| Formula | Case | Theory | Remark | IR intensity gained per cell (single-line equivalent at equal height) [km/mol] |
|---|---|---|---|---|
| hydroxylated α-Al2O3(1-102), with 4.1 terminal OH and 4.1 bridging OH per nm² | gain peak (mostly the antisymmetric C-H stretch of CH3 bonded to Si; the higher in wavenumber of 2 such) in the infrared difference spectrum (after less before, reacting groups only, field normal to the surface, 20 cm-1 line width) of the step O-H* + SiMe3(NMe2) → O-SiMe3* + HNMe2, 1.2 nm² cell | r2SCAN+rVV10 | not checked against measurements; the product may have lower forms | 17 |
| clean Ru(0001) | gain peak (mostly the C-H stretch of CH3 bonded to Ru and Si; the higher in wavenumber of 2 such) in the infrared difference spectrum (after less before, reacting groups only, field normal to the surface, 20 cm-1 line width) of the step SiHMe3 → SiMe3* + H*, computational cell 1.0 nm² in area | r2SCAN+rVV10 | not checked against measurements; the product may have lower forms | 6.2 |